First-principles data

Compound	Symmetry	Functional	Remark	Formation energy [eV/atom]	observed
orthorhombic BeMg₂O₃	Imm2	r2SCAN+D3(BJ)-ATM	-	-2.81	-
tetragonal CuPt₂W	P4/mmm	r2SCAN+SOC	-	-0.25	-
orthorhombic AuBa₆Bi₃Cu₂	Immm	r²SCAN	-	-0.74	-
tetragonal HfIr	P4/mmm	optB88-vdW	-	-0.94	HfIr (phase not stated): formation enthalpy -196.1 kJ/mol, or -1.016 eV/atom (crystal structure not reported)
La2CoNiO6	R-3	PBEsol	doubtful	-2.28	-
trigonal Bi₂CoO₆	P3̄1m	PBEsol	-	-0.74	-
trigonal HgSeTeZn	P3m1	LAK	doubtful: it includes the strain energy of another functional's geometry	-0.33	-
cubic MgNZr₃	Pm3̄m	PBEsol	-	-0.81	-